First-principles data

[r2SCAN+rVV10] NaBiZnTe₃ (space group P2₁/m, #11): magnitude of the Bi quadrupole coupling constant = 68.8 MHz, highest Bi NQR frequency = 10.8 MHz, electric field gradient (EFG) Vzz at zinc nuclei = -1.69 ×10²¹ V/m², asymmetry parameter of the electric field gradient at Zn = 0.35, magnitude of the Zn quadrupole coupling constant = 4.98 MHz, highest Zn NQR frequency = 1.46 MHz
[r²SCAN] orthorhombic RbH₂AsO₄: magnitude of the H quadrupole coupling constant = 0.135 MHz, highest H NQR frequency = 0.106 MHz, electric field gradient (EFG) Vzz at arsenic nuclei = -9.54 ×10²¹ V/m², asymmetry parameter of the electric field gradient at As = 0.57, magnitude of the As quadrupole coupling constant = 71.7 MHz, highest As NQR frequency = 37.8 MHz
[r2SCAN+U] CaLaBiFeO₆ (space group Pc, #7): magnitude of the La quadrupole coupling constant = 66.0 MHz, highest La NQR frequency = 14.1 MHz, electric field gradient (EFG) Vzz at bismuth nuclei = -5.43 ×10²¹ V/m², asymmetry parameter of the electric field gradient at Bi = 0.97, magnitude of the Bi quadrupole coupling constant = 55.4 MHz, highest Bi NQR frequency = 8.49 MHz
[r²SCAN] SrMgIn₁₁ (space group C2/m, #12): magnitude of the Mg quadrupole coupling constant = 3.34 MHz, highest Mg NQR frequency = 0.974 MHz
[r²SCAN] Cu₃TaSe₃S (space group R3m, #160): magnitude of the S quadrupole coupling constant = 7.55 MHz, highest S NQR frequency = 3.78 MHz
[r2SCAN+U] Rb₂LiPuF₆ (space group Fm3̄m, #225): magnitude of the Li quadrupole coupling constant = 0.024 MHz, highest Li NQR frequency = 0.012 MHz, electric field gradient (EFG) Vzz at fluorine nuclei = 1.73 ×10²¹ V/m², asymmetry parameter of the electric field gradient at F = 0.07
[r²SCAN] BaMg2In2 (space group P4/mmm): magnitude of the Mg quadrupole coupling constant = 7.97 MHz, highest Mg NQR frequency = 2.35 MHz, electric field gradient (EFG) Vzz at indium nuclei = 5.59 ×10²¹ V/m², asymmetry parameter of the electric field gradient at In = 0.00, magnitude of the In quadrupole coupling constant = 104 MHz, highest In NQR frequency = 17.4 MHz
[r²SCAN] NbPd₉Al₂ (space group P4/mmm, #123): magnitude of the Al quadrupole coupling constant = 0.208 MHz, highest Al NQR frequency = 0.063 MHz
[r²SCAN] Ti₂Pd₂Pt₅ (space group C2/m, #12): magnitude of the Pd quadrupole coupling constant = 57.9 MHz, highest Pd NQR frequency = 16.0 MHz
[r²SCAN] Mn₆ZnGe₆ (space group P6/mmm, #191): magnitude of the Zn quadrupole coupling constant = 13.1 MHz, highest Zn NQR frequency = 3.94 MHz
[r²SCAN] RbIn(SeO4)2 (space group R-3): magnitude of the In quadrupole coupling constant = 35.4 MHz, highest In NQR frequency = 5.90 MHz, electric field gradient (EFG) Vzz at selenium nuclei = -6.61 ×10²¹ V/m², asymmetry parameter of the electric field gradient at Se = 0.00
[r2SCAN+rVV10] RbNa₂InBr₆ (space group R3, #146): magnitude of the In quadrupole coupling constant = 13.8 MHz, highest In NQR frequency = 2.30 MHz
[r²SCAN] Y8Pd2Cu (space group C2/m): magnitude of the Cu quadrupole coupling constant = 6.69 MHz, highest Cu NQR frequency = 3.71 MHz
[r²SCAN] Ni2CuIn (space group I4/mmm): magnitude of the Cu quadrupole coupling constant = 9.33 MHz, highest Cu NQR frequency = 4.67 MHz, electric field gradient (EFG) Vzz at indium nuclei = -2.73 ×10²¹ V/m², asymmetry parameter of the electric field gradient at In = 0.00, magnitude of the In quadrupole coupling constant = 51.0 MHz, highest In NQR frequency = 8.50 MHz
[r2SCAN+rVV10] CsK₂MoS₄ (space group Fmm2, #42): magnitude of the K quadrupole coupling constant = 4.39 MHz, highest K NQR frequency = 2.19 MHz, electric field gradient (EFG) Vzz at molybdenum nuclei = 10.5 ×10²¹ V/m², asymmetry parameter of the electric field gradient at Mo = 0.48, magnitude of the Mo quadrupole coupling constant = 5.59 MHz, highest Mo NQR frequency = 1.61 MHz
[r²SCAN] BiNbNiSe3 (space group P21/m): magnitude of the Ni quadrupole coupling constant = 8.75 MHz, highest Ni NQR frequency = 4.81 MHz, electric field gradient (EFG) Vzz at niobium nuclei = -5.99 ×10²¹ V/m², asymmetry parameter of the electric field gradient at Nb = 0.09, magnitude of the Nb quadrupole coupling constant = 46.4 MHz, highest Nb NQR frequency = 7.72 MHz
[r2SCAN+rVV10] InI (space group Cmcm, #63): magnitude of the I quadrupole coupling constant = 23.2 MHz, highest I NQR frequency = 6.58 MHz
[r2SCAN+rVV10] Y₆MnAs₂ (space group P6̄2m, #189): magnitude of the As quadrupole coupling constant = 13.3 MHz, highest As NQR frequency = 6.67 MHz
[r2SCAN+rVV10] Ba2MnTe2F2 (space group P-4m2): magnitude of the Mn quadrupole coupling constant = 3.44 MHz, highest Mn NQR frequency = 1.03 MHz, electric field gradient (EFG) Vzz at tellurium nuclei = 15.2 ×10²¹ V/m², asymmetry parameter of the electric field gradient at Te = 0.99
[r²SCAN] TiZn (space group P4/mmm, #123): magnitude of the Zn quadrupole coupling constant = 12.4 MHz, highest Zn NQR frequency = 3.72 MHz
[r2SCAN+rVV10] C₁₆H₂₀CoN₁₄S₂ (space group P1̄, #2): magnitude of the S quadrupole coupling constant = 34.8 MHz, highest S NQR frequency = 17.4 MHz
[r2SCAN+rVV10] C₁₄H₁₂CoN₂O₁₀ (space group P1̄, #2): magnitude of the Co quadrupole coupling constant = 171 MHz, highest Co NQR frequency = 36.1 MHz
[r2SCAN+rVV10] LaAsOSe₂ (space group P4/nmm, #129): magnitude of the As quadrupole coupling constant = 75.0 MHz, highest As NQR frequency = 37.5 MHz, electric field gradient (EFG) Vzz at oxygen nuclei = 1.46 ×10²¹ V/m², asymmetry parameter of the electric field gradient at O = 0.00, magnitude of the O quadrupole coupling constant = 0.905 MHz, highest O NQR frequency = 0.272 MHz
[r2SCAN+rVV10] Rb₂ThI₄Br₂ (space group C2/m, #12): magnitude of the Th quadrupole coupling constant = 1189 MHz, highest Th NQR frequency = 352 MHz, electric field gradient (EFG) Vzz at iodine nuclei = -5.83 ×10²¹ V/m², asymmetry parameter of the electric field gradient at I = 0.99, magnitude of the I quadrupole coupling constant = 96.9 MHz, highest I NQR frequency = 25.7 MHz